First-principles data

compound	functional	remark	energy change on segregation from the lowest-energy site in bulk Rh (negative if energetically favourable) [eV]
Si diffusion along the Σ5 (001) twist grain boundary in fcc Rh	DFT (PBEsol)	the same calculation in r2SCAN missed its lab check	-0.57